DFT results

Sr₂Ag₃In₄Ga (P4̄m2) was studied in DFT (r2SCAN), where its formation energy equals -0.36 eV/atom.